Calculated properties

monoclinic Sr2PdZnSi6 (space group Cm) / MS2 / D(E) averaged from about 0.2 eV below to about 0.2 eV above EF: 0.220 states/eV per atom
B2 MgLa / PBE / D(E) averaged from about 0.2 eV below to about 0.2 eV above EF: 1.015 states/eV per atom / mean magnitude of the group velocity on the Fermi surface: 3.733 10⁵ m/s
monoclinic Ta2WCN2 (space group Pm) / r2SCAN / D(E) averaged from about 0.2 eV below to about 0.2 eV above EF: 0.130 states/eV per atom
rhombohedral IrCu6Al (space group R-3m), (0001) plane strained biaxially by -3%, remaining dimensions unchanged / r2SCAN / D(E) averaged from about 0.2 eV below to about 0.2 eV above EF: 0.467 states/eV per atom / ΔE vs. the undeformed cell: 32.78 meV per atom / half-trace of the in-plane stress tensor (compression negative): -14.92 GPa
monoclinic Pt2Ni2GeSi3 (space group Pm) / PBE / D(E) averaged from about 0.2 eV below to about 0.2 eV above EF: 0.264 states/eV per atom
cubic Cu2AgSn (space group Fm-3m) / TPSS / D(E) averaged from about 0.2 eV below to about 0.2 eV above EF: 0.216 states/eV per atom / mean magnitude of the group velocity on the Fermi surface: 12.32 10⁵ m/s
bcc Li / r2SCAN / D(E) averaged from about 0.2 eV below to about 0.2 eV above EF: 0.437 states/eV per atom / mean magnitude of the group velocity on the Fermi surface: 9.319 10⁵ m/s / GH: 4.26 GPa / Young's modulus E in the Hill approximation: 11.55 GPa / elastic constant C11: 14.25 GPa / elastic constant C12: 12.65 GPa; vs expt.: shear modulus = 4.24 GPa (bcc, 298 K), Young's modulus = 11.7 GPa (bcc), C11 = 13.42 GPa (bcc, single crystal, 298 K, adiabatic), C12 = 11.3 GPa (single crystal, 298 K)
hexagonal ZnAg3 (space group P63/mmc) / r2SCAN / D(E) averaged from about 0.2 eV below to about 0.2 eV above EF: 0.232 states/eV per atom
cubic Cu (space group Fm-3m) / WC / D(E) averaged from about 0.2 eV below to about 0.2 eV above EF: 0.299 states/eV per atom / mean magnitude of the group velocity on the Fermi surface: 10.88 10⁵ m/s
Sn (space group P63/mmc) / PBEsol / D(E) averaged from about 0.2 eV below to about 0.2 eV above EF: 0.042 states/eV per atom
monoclinic AgAsPCl (space group Pm), under 1.5 GPa / PBE (remark: doubtful) / D(E) averaged from about 0.2 eV below to about 0.2 eV above EF: 0.249 states/eV per atom
cubic BiSb (space group F-43m) / PBE / D(E) averaged from about 0.2 eV below to about 0.2 eV above EF: 0.510 states/eV per atom / mean magnitude of the group velocity on the Fermi surface: 5.608 10⁵ m/s
tetragonal SrZnTaO4 (space group I4mm) / r2SCAN / D(E) averaged from about 0.2 eV below to about 0.2 eV above EF: 0.319 states/eV per atom
monoclinic PtPd2NiSi4 (space group Pm), under biaxial strain of +1% in the (001) plane / PBEsol / D(E) averaged from about 0.2 eV below to about 0.2 eV above EF: 0.258 states/eV per atom
L21 NbRu2Al / r2SCAN / D(E) averaged from about 0.2 eV below to about 0.2 eV above EF: 0.040 states/eV per atom / GH: 133.9 GPa / Young's modulus E in the Hill approximation: 340.8 GPa / elastic constant C11: 438.1 GPa / elastic constant C12: 155.1 GPa / elastic constant C44: 129.1 GPa
ErZn5 (space group P6/mmm), -1.5% uniaxial strain along [0001] / PBE (remark: doubtful: the cells may be in different spin or electronic states, so their differences needn't come from the stated change) / D(E) averaged from about 0.2 eV below to about 0.2 eV above EF: 1.103 states/eV per atom / spin polarization near the Fermi level: -69.60 % / largest on-site spin moment: 2.482 Bohr magnetons / ΔE vs. the undeformed cell: -6.842 meV per atom / σ_uniaxial (tensile > 0): -1.619 GPa
face-centered cubic Nb / WC / D(E) averaged from about 0.2 eV below to about 0.2 eV above EF: 1.557 states/eV per atom / mean magnitude of the group velocity on the Fermi surface: 4.861 10⁵ m/s
orthorhombic TaAg (space group Cmmm) / PW91 / D(E) averaged from about 0.2 eV below to about 0.2 eV above EF: 0.688 states/eV per atom / mean magnitude of the group velocity on the Fermi surface: 5.585 10⁵ m/s
tetragonal Ca2CuO2Cl2 (space group I4/mmm) / r2SCAN / D(E) averaged from about 0.2 eV below to about 0.2 eV above EF: 0.118 states/eV per atom
trigonal Sn2C5Si (space group P3m1) / PBE / D(E) averaged from about 0.2 eV below to about 0.2 eV above EF: 0.235 states/eV per atom
CoZnTe2 (space group P-3m1), -0.75% uniaxial strain along [11-20] / PBEsol / D(E) averaged from about 0.2 eV below to about 0.2 eV above EF: 0.694 states/eV per atom / mean magnitude of the group velocity on the Fermi surface: 4.395 10⁵ m/s / ΔE vs. the undeformed cell: 0.332 meV per atom / σ_uniaxial (tensile > 0): -0.536 GPa
tetragonal Pd8PI (space group P-4) / r2SCAN / D(E) averaged from about 0.2 eV below to about 0.2 eV above EF: 0.449 states/eV per atom
VO2, ultrathin sheet / PBEsol (remark: doubtful) / D(E) averaged from about 0.2 eV below to about 0.2 eV above EF: 0.523 states/eV per atom / largest on-site spin moment: 0.935 Bohr magnetons
VNbCB (space group R3m), +3% uniaxial strain along [0001], other dimensions held / PBE / D(E) averaged from about 0.2 eV below to about 0.2 eV above EF: 0.510 states/eV per atom / mean magnitude of the group velocity on the Fermi surface: 3.484 10⁵ m/s / ΔE vs. the undeformed cell: 11.45 meV per atom / σ_uniaxial (tensile > 0): 12.02 GPa